Calculated properties

Task: estimate the rSCAN result for Co6TaW (#107).
Answer: mean atomic volume 12 Å³/atom